[Hf(C10H12N2O8)(H2O)2] in water, dodecahedral, singlet, ligand bound by 2 amine N and 4 carboxyl O; ligand, in any protonation state: ethylenediaminetetraacetate; ωB97M-V/SMD//B3LYP-D4 with 12 explicit outer waters; total charge on the outer waters from IAO population analysis 0.06 e